DFT results

Within r²SCAN+rVV10, cobalt monoselenide (CoSe) (space group #194) (at 3 GPa) is found to have an average DOS within approximately ±0.2 eV of the Fermi level of 0.765 states/eV per atom and a ⟨v_F⟩ of 3.528 10⁵ m/s. Within DFT-PBEsol, CuNa2P (space group #63) is found to have an average electron effective mass of 0.24 mₑ.